Simulation summary

compound	space group	system	theory	remark	result
amorphous In-Ga oxide (In:Ga = 1:2)	-	O atom (neighbours Ga at 1.84 Å (which has 4 O), Ga at 1.90 Å (4 O), In at 2.11 Å (5 O); 2.45 Å from the defect) at an O vacancy (charge +2; the missing O was bonded to 2 In and 2 Ga; nearest metals Ga at 2.3 Å, In at 2.4 Å, Ga at 2.4 Å, In at 2.4 Å and Ga at 3.3 Å)	HSE06 ΔSCF on r2SCAN geometries	not checked against measurements; a learned potential made the glass; without the cell's charged background, about 0.2 eV higher per unit of positive charge	O 1s XPS binding energy shift vs. the mean over O atoms in the defect-free film 0.34 eV
SiO2 on the polar faces of 4H-SiC	-	O atom (bonded to 2 Si at 1.61 to 1.62 Å with an angle of 156°; 3.1 Å from the defect's centre; 2.0 Å into the amorphous SiO2 from the interface at the C face (000-1) of 4H-SiC) at a C dangling bond (backed by three Si) with P in place of the C (charge 0; 0.3 Å into the 4H-SiC from the interface at the C face (000-1) of 4H-SiC) in a stack	HSE06 ΔSCF	atoms' shifts narrowly missed their lab check; one small model of the interface	E_B − ⟨E_B⟩ for O 1s (average taken inside the amorphous SiO₂ without the defect) -0.40 eV
amorphous InGaZnO₄ capped with amorphous HfO₂	-	O atom (bonded to 1 H at 0.98 Å and 2 Hf at 2.09 to 2.31 Å; bonded to the added H; 4.1 Å into the amorphous HfO2 from the interface) at an O vacancy with added 2 H (charge +4; 5.3 Å into the amorphous HfO2 from the interface) in a stack	HSE06 ΔSCF	atoms' shifts narrowly missed their lab check; one small model of the interface; includes a wider rearrangement of the stack; the passivant doesn't stay bonded at the defect	ΔBE (O 1s, same atom, with defect minus without) 2.33 eV
amorphous SiO₂ capped with amorphous Al₂O₃	-	O atom (bonded to 1 H at 0.96 Å and 2 Al at 1.80 to 1.88 Å; bonded to the added H; 3.0 Å into the amorphous Al2O3 from the interface) at an O vacancy with added 2 H (charge +4; 2.4 Å into the amorphous Al2O3 from the interface) in a stack	HSE06 ΔSCF	atoms' shifts narrowly missed their lab check; one small model of the interface; includes a wider rearrangement of the stack; an unsure alignment; atoms move off their sites; the passivant doesn't stay bonded at the defect	ΔBE (O 1s, same atom, with defect minus without) 3.82 eV
surface-hydroxylated m-ZrO₂(-111) (4.5 OH_br/nm²)	-	O atom (bonded to C; accepting an H bond from O) of intact adsorbed RuCpEt(CO)2, coverage 0.75 per nm²	HSE06 ΔSCF on r2SCAN+rVV10 geometries	not checked against measurements	core-level O 1s binding-energy shift (relative to O bonded to C in gaseous RuCpEt(CO)2) -0.30 eV
α-Al2O3	R-3c	Ge on Al's site next to Zr on Al's site, charge 0, atom: O with 2 Al at 1.78 Å and 1 Zr at 2.05 Å, 2.0 Å from the defect	PBEsol ΔSCF on r2SCAN geometries	such values missed their lab check	binding-energy shift of the O 1s photoemission peak from its position in the defect-free material -0.96 eV
monoclinic HfO2(010) between TiN(001) electrodes	-	O atom (bonded to 1 Mg at 1.92 Å, 1 Hf at 1.95 Å and 1 Ti at 1.96 Å; bonded to the added Mg; 2.0 Å into the monoclinic HfO2(010) from the electrode's outer plane) at Mg on Hf's site (3.2 Å into the monoclinic HfO2(010) from the electrode's outer plane) in a stack	PBEsol ΔSCF on r2SCAN geometries	atoms' shifts narrowly missed their lab check; one small model of the interface; the stack has a lower, rebuilt form	ΔBE (O 1s, same atom, with defect minus without) -0.75 eV; O 1s chemical shift due to initial-state effects, relative to the same atom in the defect-free system -0.68 eV; final-state component of the O 1s CLS vs. the same atom in the defect-free cell -0.07 eV
Al₂O₃/GaN(0001) interface	-	O atom (bonded to 1 H at 0.99 Å and 2 Al at 1.86 to 1.87 Å; bonded to the added H; 1.3 Å into the amorphous Al2O3 from the interface at the N face (000-1) of GaN) at interstitial H (charge +1; 2.1 Å into the amorphous Al2O3 from the interface at the N face (000-1) of GaN) in a stack	r2SCAN ΔSCF on HSE06 geometries	atoms' shifts narrowly missed their lab check; one small model of the interface; the glass has partly ordered; includes a wider rearrangement of the stack	ΔBE (O 1s, same atom, with defect minus without) 2.05 eV
monoclinic Ga₂O₃	-	Hf-on-Ga substitution complexed with an Al-on-Ga substitution (HfGa–AlGa), charge +1, on the Ga site with 6 O at 1.94 to 2.07 Å, atom: O with 1 Ga at 1.86 Å, 1 Al at 1.92 Å and 1 Hf at 2.02 Å, 1.9 Å from the defect	HSE06 ΔSCF on r2SCAN geometries	such values missed their lab check	O 1s XPS chemical shift vs. the equivalent site in the defect-free crystal 0.71 eV; O 1s core-level binding energy shift relative to the average over O sites in the perfect crystal 0.48 eV
amorphous Al2O3 on amorphous InGaZnO4	-	O atom (bonded to 2 Ga at 1.82 Å and 1 Zn at 1.92 Å; 3.0 Å from the defect's centre; 2.5 Å into the amorphous InGaZnO4 from the interface) at an O vacancy with added S (charge 0; 2.6 Å into the amorphous InGaZnO4 from the interface) in a stack	r2SCAN ΔSCF on HSE06 geometries	atoms' shifts narrowly missed their lab check; one small model of the interface	E_B − ⟨E_B⟩ for O 1s (average taken inside the amorphous InGaZnO₄ without the defect) 0.36 eV
amorphous In-Ga-Zn oxide (In:Ga:Zn = 10:1:1)	-	O atom (neighbours In at 2.04 Å (which has 5 O), In at 2.11 Å (5 O), In at 2.14 Å (5 O); 2.62 Å from the defect) at an O vacancy (charge +2; the missing O was bonded to 4 In; nearest metals In at 2.1 Å, In at 2.4 Å, In at 2.4 Å, In at 2.7 Å and In at 3.6 Å)	r2SCAN ΔSCF	not checked against measurements; a learned potential made the glass; without the cell's charged background, about 0.2 eV higher per unit of positive charge	O 1s XPS binding energy shift vs. the mean over O atoms in the defect-free film -0.21 eV
bare (111)-oriented iridium surface	-	O atom (bonded to C and Ti, and to Ir of the surface; one of 3 alike) of intact adsorbed Ti(OMe)4, coverage 0.98 per nm²	RPBE ΔSCF on r2SCAN+rVV10 geometries	not checked against measurements	core-level O 1s binding-energy shift (relative to O bonded to C and Ti in gaseous Ti(OMe)4, after adding the adsorbate-free surface's work function) -0.50 eV
amorphous 1:4:1 indium-gallium-zinc oxide	-	O atom (neighbours Ga at 1.90 Å (which has 4 O), Ga at 1.99 Å (5 O), In at 2.14 Å (6 O), In at 2.60 Å (5 O); 2.51 Å from the defect) at an O vacancy (charge 0; the missing O was bonded to 1 In and 2 Ga; nearest metals Ga at 1.3 Å, In at 1.9 Å, Ga at 2.0 Å, Zn at 3.3 Å and Ga at 3.4 Å)	r2SCAN ΔSCF	not checked against measurements; a learned potential made the glass	O 1s XPS binding energy shift vs. the mean over O atoms in the defect-free film -0.05 eV
amorphous In-Ga-Zn oxide (In:Ga:Zn = 1:3:6)	-	O atom (neighbours Zn at 1.94 Å (which has 4 O), Zn at 1.96 Å (4 O), Zn at 1.97 Å (4 O), In at 2.36 Å (6 O)), defect-free, quenched sample 8	HSE06 ΔSCF on r2SCAN geometries	not checked against measurements; a learned potential made the glass	O 1s XPS binding energy shift vs. the mean over O atoms in the defect-free film -0.44 eV
SiO₂/Si(110) interface	-	O atom (bonded to 1 B at 1.35 Å and 1 Si at 1.60 Å with an angle of 151°; bonded to the added B; 4.2 Å into the amorphous SiO2 from the interface) at a Si dangling bond (backed by three O) with B in place of the Si (charge 0; 4.1 Å into the amorphous SiO2 from the interface) in a stack	r2SCAN ΔSCF on HSE06 geometries	atoms' shifts narrowly missed their lab check; one small model of the interface	E_B − ⟨E_B⟩ for O 1s (average taken inside the amorphous SiO₂ without the defect) 0.02 eV
non-crystalline In-Ga oxide of metal composition In:Ga = 1:5	-	O atom (neighbours Ga at 1.83 Å (which has 4 O), Ga at 1.89 Å (4 O), In at 2.18 Å (4 O); 3.29 Å from the defect) at interstitial H (charge -1; as H on metal; nearest metals In at 1.8 Å, Ga at 2.5 Å, Ga at 2.7 Å, Ga at 2.9 Å and Ga at 3.0 Å)	HSE06 ΔSCF on r2SCAN geometries	not checked against measurements; a learned potential made the glass; usually not the lowest form at this charge; without the cell's charged background, about 0.2 eV higher per unit of positive charge	O 1s XPS binding energy shift vs. the mean over O atoms in the defect-free film -0.22 eV
Si0.5Ge0.5(100)-(2×1), with one Cl on each dimer atom	-	O atom (bonded to 2 Si of the surface; O-surface Si 1.62 to 1.63 Å) of reacted O3 (split into 2 × O (on Si) and O (on Ge and Si)), coverage 0.82 per nm²	PBEsol ΔSCF on r2SCAN+rVV10 geometries	not checked against measurements; one random arrangement of the alloy; other products may be lower	O 1s BE shift (reference: O attached to O in O₃ vapor) -4.67 eV
SiO₂/strained-Si₀.₇₅Ge₀.₂₅(001) (in-plane lattice constant of Si)	-	O atom (bonded to 2 Si at 1.57 to 1.75 Å with an angle of 136°; 2.3 Å from the defect's centre; 3.1 Å into the amorphous SiO2 from the interface) at interstitial H (charge -1; 4.5 Å into the amorphous SiO2 from the interface) in a stack	PBEsol ΔSCF on HSE06 geometries	atoms' shifts narrowly missed their lab check; one small model of the interface; the alloy is an ordered stand-in	ΔBE (O 1s, same atom, with defect minus without) -2.54 eV; O 1s chemical shift due to initial-state effects, relative to the same atom in the defect-free system -2.22 eV; final-state component of the O 1s CLS vs. the same atom in the defect-free cell -0.32 eV
cubic Y₂O₃	Ia-3	Ge-on-Y substitution complexed with a Ge-on-Y substitution (GeY–GeY), charge +2, on the Y site with 6 O at 2.25 to 2.33 Å, atom: O with 1 Ge at 1.79 Å and 2 Y at 2.40 to 2.42 Å, 1.8 Å from the defect	PBEsol ΔSCF on r2SCAN geometries	such values missed their lab check	binding-energy shift of the O 1s photoemission peak from its position in the defect-free material 1.04 eV
OH-terminated α-quartz SiO₂(0001) with 9.7 OH nm⁻² as geminal silanols	-	O atom (in a molecule with no bond to the surface; bonded to H and C; accepting an H bond from O, donating an H bond to O) of intact adsorbed iPrOH, coverage 0.70 per nm²	PBEsol ΔSCF on r2SCAN+rVV10 geometries	not checked against measurements	core-level O 1s binding-energy shift relative to O bonded to H and C in gaseous iPrOH -0.31 eV
non-crystalline Ga-Zn oxide of metal composition Ga:Zn = 1:1	-	O atom (neighbours Ga at 1.90 Å (which has 4 O), Zn at 1.99 Å (4 O), Zn at 2.15 Å (5 O), Zn at 2.21 Å (4 O); 2.55 Å from the defect) at an O vacancy (charge 0; the missing O was bonded to 2 Ga and 1 Zn; nearest metals Zn at 1.5 Å, Ga at 1.6 Å, Ga at 2.5 Å, Zn at 3.0 Å and Ga at 3.3 Å)	HSE06 ΔSCF on r2SCAN geometries	not checked against measurements; a learned potential made the glass	O 1s XPS binding energy shift vs. the mean over O atoms in the defect-free film 0.09 eV
ZnO(0001) (wurtzite, hydroxylated, 5.6 bridging OH/nm²)	-	O atom (in C2H3O2; bonded to C, and to Zn of the surface; one of 2 alike) of the adsorbed product of the step OH* + AcOH → OAc* + H2O, coverage 0.92 per nm²	r2SCAN ΔSCF on r2SCAN+rVV10 geometries	not checked against measurements; the slab has an unscreened polarization field; the product may have lower forms	O 1s binding energy shift relative to O bonded to C in gas-phase AcOH -3.11 eV; initial-state contribution to the O 1s core-level shift relative to O bonded to C in gas-phase AcOH -1.21 eV; final-state contribution to the O 1s core-level shift relative to O bonded to C in gas-phase AcOH -1.90 eV
HfO2/SiO2 on Si(001)	-	O atom (bonded to 1 Si at 1.69 Å and 3 Hf at 2.31 to 2.53 Å; 4.6 Å from the defect's centre; 1.1 Å into the amorphous HfO2 from the SiO2/HfO2 interface nearest the channel's upper face) at an O vacancy (charge +2; 0.1 Å into the amorphous SiO2 from the SiO2/HfO2 interface nearest the channel's upper face) in a stack	r2SCAN ΔSCF on HSE06 geometries	atoms' shifts narrowly missed their lab check; one small model of the interface; includes a wider rearrangement of the stack; a final state kept from drawing electrons into an empty level	ΔBE (O 1s, same atom, with defect minus without) 1.62 eV
amorphous 3:2:1 indium-gallium-zinc oxide	-	O atom (neighbours Ga at 1.81 Å (which has 4 O), In at 2.14 Å (6 O), In at 2.21 Å (5 O); 3.12 Å from the defect) at an O vacancy (charge 0; the missing O was bonded to 1 In, 1 Ga and 2 Zn; nearest metals Ga at 1.7 Å, Zn at 2.0 Å, In at 2.4 Å, Zn at 2.5 Å and Ga at 3.2 Å)	r2SCAN ΔSCF	not checked against measurements; a learned potential made the glass	O 1s XPS binding energy shift vs. the mean over O atoms in the defect-free film -0.20 eV